{"compound": "hexagonal La2O3", "space_group": "#164", "system": "vanadium-for-lanthanum substitution, charge +1, spin 1/2, about Cs symmetry, nucleus: La with 7 O at 2.36 to 2.64 Å, 4.0 Å from the atom with the most spin, mean of 2 alike", "method": "r²SCAN on HSE06 geometries", "remark": "hardly checked against measurements for such a metal; the isotropic part lacks core polarization", "isotropic ¹³⁹La hyperfine coupling a [MHz]": -1.42, "axial ¹³⁹La hyperfine coupling b (A∥ = a + 2b) [MHz]": -0.42}